crystal & symmetry & theory & remark & result \\
\hline
V6Zn2N & P4/mmm & PBEsol+DMFT & - & computed E_gap 0.00 eV \\
Ca2AgHgAs2 & P-6m2 & DFT (LDA) & doubtful: it includes the strain energy of another functional's geometry & heat of formation -0.71 eV per atom \\